S on Zr's site in free-standing monolayer 1T-ZrS2 by dielectric-dependent range-separated hybrid r²SCAN → most stable charge with Fermi level in mid gap 0.00 e, highest stable charge 2 e, lowest stable charge -2 e
beta-Ga2O3 (space group C2/m), C on O's site next to Si on Ga's site, in its lowest form at each charge by DD-r²SCAN (remark: the pair may not be bound; not checked against measurements) → relaxation volume (charge +1, Fermi level at the valence band top) 0.5 Å³, relaxation volume (charge +1, Fermi level at the conduction band bottom) 7.6 Å³, slope of the formation energy with tensile biaxial strain in the (001) plane (charge +1, Fermi level at the valence band top) -182 meV/%, slope of the formation energy with tensile strain under uniaxial stress along [100] (charge +1, Fermi level at the valence band top) -92 meV/%
zinc-blende AlAs, silicon dopant on an aluminum site, q = +1, n$_{def}$ = 1 × 10²⁰ cm⁻³, no scattering by free carriers by r²SCAN + T-matrix and Boltzmann transport (remark: this method missed its lab check on dopants that give free carriers; the defect's scattering is probably a little low) → lattice thermal conductivity at 300 K (with only the defect's force-constant change) 75.0 W/(m K)
fluorine outdiffusion at the ruthenium (0001) surface, 1.7 F atoms/nm², from its most stable site 2.15 to 4.3 Å deep to that on the surface by BEEF-vdW on rescaled rev-vdW-DF2 geometries (remark: not checked against measurements) → overall barrier (without zero-point energy) 1.26 eV